wurtzite GaN (P63mc), As on N's site next to As on N's site, charge +1, spin 1/2, about Cs symmetry, nucleus: Ga with 4 N at 1.95 to 1.96 Å, 3.31 Å from the atom with the most spin, mean of 2 alike; HSE06; nuclear quadrupole coupling constant (NQCC) of gallium-69 5.27 MHz; η_EFG 0.30; site spin magnetisation (Voronoi-cell integration) 0.001 electrons; integrated p spin density inside the atomic PAW sphere 0.001 electrons; d-orbital spin population in the atom's PAW sphere 0.001 electrons
beta-Ga2O3 (C2/m), Ca on Ga's site next to In on Ga's site, charge +1, spin 1, on the Ga site with 6 O at a mean 2.00 Å and the Ga site with 6 O at a mean 2.00 Å, about C1 symmetry, nucleus: Ga with 4 O at 1.80 to 1.90 Å, 3.88 Å from the atom with the most spin; HSE06; nuclear quadrupole coupling constant (NQCC) of gallium-69 34.3 MHz; η_EFG 0.34; site spin magnetisation (Voronoi-cell integration) -0.005 electrons; s-projected spin magnetization within the atom's PAW sphere -0.004 electrons; integrated p spin density inside the atomic PAW sphere -0.009 electrons; d-orbital spin population in the atom's PAW sphere 0.006 electrons